{"formula": "Cs3Tl2Cl9", "sg": "P-3m1", "xc": "r²SCAN+rVV10", "magnetic moment [μB/atom]": 0.0}
{"formula": "layered perovskite NaYTiO4", "sg": "P-42_1m", "xc": "r²SCAN+rVV10", "magnetic moment [μB/atom]": 0.0}
{"formula": "rock-salt SnSe", "sg": "Fm-3m", "xc": "r²SCAN+rVV10", "magnetic moment [μB/atom]": 0.0}
{"formula": "FeB-type YbCu", "xc": "r2SCAN meta-GGA", "magnetic moment [μB/atom]": 0.0}
{"formula": "ilmenite ZnSnO3", "xc": "r2SCAN meta-GGA", "magnetic moment [μB/atom]": 0.0}
{"formula": "AuPb2", "sg": "I4/mcm", "xc": "DFT (PBE)", "magnetic moment [μB/atom]": 0.0}
{"formula": "LuPt2Si2", "sg": "I4/mmm", "xc": "r²SCAN+rVV10", "magnetic moment [μB/atom]": 0.0}
{"formula": "SrTaSbO6", "sg": "P312", "xc": "r2SCAN meta-GGA", "magnetic moment [μB/atom]": 0.0}
{"formula": "LaPdSb", "sg": "P6_3mc", "xc": "DFT (PBEsol)", "magnetic moment [μB/atom]": 0.0}
{"formula": "UOF4", "sg": "R3m", "xc": "r²SCAN+rVV10", "magnetic moment [μB/atom]": 0.0}
{"formula": "Sc5Sb3", "sg": "P4/nmm", "xc": "DFT (PBEsol)", "remark": "the magnetic order is undecided", "magnetic moment [μB/atom]": 0.1}
{"formula": "Mg2RhTaO6", "sg": "R3", "xc": "r2SCAN meta-GGA", "magnetic moment [μB/atom]": 0.0}
{"formula": "NiRhIr2", "sg": "P4/nmm", "xc": "r2SCAN meta-GGA", "remark": "the magnetic order is undecided", "magnetic moment [μB/atom]": 0.3}
{"formula": "Ho2LuNi2", "sg": "P4/mbm", "xc": "r2SCAN meta-GGA", "remark": "4f moments left out", "magnetic moment [μB/atom]": 0.0}
{"formula": "Pa3Sc", "sg": "Pm-3m", "xc": "DFT (PBE)", "magnetic moment [μB/atom]": 0.0}
{"formula": "Y2Co2Ga", "sg": "Immm", "xc": "r2SCAN meta-GGA", "magnetic moment [μB/atom]": 0.5}
{"formula": "CuSbS2", "sg": "C2/m", "xc": "DFT (PBE)", "magnetic moment [μB/atom]": 0.0}
{"formula": "Ni2Pt4Al2H", "sg": "Pm", "xc": "r2SCAN meta-GGA", "magnetic moment [μB/atom]": 0.0}
{"formula": "ZrPS", "sg": "P4/nmm", "xc": "r²SCAN+rVV10", "magnetic moment [μB/atom]": 0.0}
{"formula": "CuAl5S8", "sg": "F-43m", "xc": "r²SCAN+rVV10", "magnetic moment [μB/atom]": 0.0}
{"formula": "BaInGeH", "sg": "P63mc", "xc": "r²SCAN+rVV10", "magnetic moment [μB/atom]": 0.0}
{"formula": "WPt2", "sg": "Immm", "xc": "r2SCAN meta-GGA", "magnetic moment [μB/atom]": 0.0}
{"formula": "alpha-Hg2MoO4", "sg": "C2/c", "xc": "r²SCAN+rVV10", "magnetic moment [μB/atom]": 0.0}
{"formula": "ordered Rb0.5Li0.5F", "sg": "C2/c", "xc": "r2SCAN meta-GGA", "magnetic moment [μB/atom]": 0.0}
{"formula": "La7Ac2In3N3", "sg": "Cmmm", "xc": "DFT (PBE)", "magnetic moment [μB/atom]": 0.0}
{"formula": "Zr2Cu3P4", "sg": "Pm", "xc": "r2SCAN meta-GGA", "magnetic moment [μB/atom]": 0.0}
{"formula": "Ba2Ag6S5", "sg": "P-1", "xc": "r2SCAN meta-GGA", "magnetic moment [μB/atom]": 0.0}
{"formula": "AgAlSeS", "sg": "P3m1", "xc": "r²SCAN+rVV10", "magnetic moment [μB/atom]": 0.0}
{"formula": "LiGe2N3", "sg": "C2/m", "xc": "r2SCAN meta-GGA", "magnetic moment [μB/atom]": 0.0}
{"formula": "Ca3(CN2)S2", "sg": "P-3m1", "xc": "r2SCAN meta-GGA", "magnetic moment [μB/atom]": 0.0}
{"formula": "BeB2O4", "sg": "I-42d", "xc": "r2SCAN meta-GGA", "magnetic moment [μB/atom]": 0.0}
{"formula": "Ruddlesden-Popper Ba2SnO4", "sg": "I4/mmm", "xc": "r²SCAN+rVV10", "magnetic moment [μB/atom]": 0.0}